vdW-DF3-opt2 predicts that Ba2LiAuAs2 in P-6m2 (+1% biaxial strain in the (10-10) plane) has a density of electronic states g(E) within roughly 0.2 eV on either side of the Fermi level of 0.026 states/eV per atom.